First-principles data

When Ag2Al2GeO6 (C2/m) is calculated with DFT-PBEsol, the a is 4.954 Å, the unit-cell edge length b is 8.531 Å, the cell length c is 6.202 Å, the D_calc is 5.902 g/cm³, the ⟨dNN⟩ is 2.005 Å and the angle β between the conventional lattice vectors a and c is 109.8 deg.